First-principles data

Compound & System & Functional & Remark & net unpaired spin inside the atomic Voronoi polyhedron [electrons] \\
\hline
diamond cubic Si & Zn-Bi pair (Zn$_\text{Si}$–Bi$_\text{Si}$), charge 0, spin 1/2, about Cs symmetry, nucleus: Si with 4 Si at 2.36 Å, 3.75 Å from the atom with the most spin, mean of 2 alike & PBEsol on HSE06 geometries & probably depends on the cell's size & 0.023 \\